DFT results

W2Ag [Fmmm] by DFT (r2SCAN) => energy of formation 0.5 eV/atom
NiCo$_2$Ge$_2$ [#160] by DFT (r2SCAN) => energy of formation 0.1 eV/atom
Ag4SiGeO6 [Cm] by DFT (PBEsol) => energy of formation -1.0 eV/atom
KPbIrH6 [F-43m] by DFT (LDA) => energy of formation -0.3 eV/atom
ZnIr$_2$La$_2$ [#71] by DFT (r2SCAN) => energy of formation -0.7 eV/atom
InAgAu [#216] by DFT (r2SCAN) => energy of formation -0.1 eV/atom
ZnHgMg$_2$Cd$_2$S$_6$ [#8] by DFT (r2SCAN) => energy of formation -1.0 eV/atom
HfCu$_2$Br$_6$ [#148] by SevenNet-0 (machine-learned potential) => energy of formation -1.0 eV/atom
Ga$_4$PAs$_3$ [#115] by DFT (PBEsol) => energy of formation -0.3 eV/atom
BaGeS$_2$ [#6] by vdW-DF3-opt2 (remark: doubtful: it includes the strain energy of another functional's geometry) => energy of formation -1.4 eV/atom
Mg2SnHg3Se3Te3 [Cm] by DFT (PBEsol) => energy of formation -0.5 eV/atom
GaCuLaMg [#216] by DFT (PBEsol) => energy of formation -0.3 eV/atom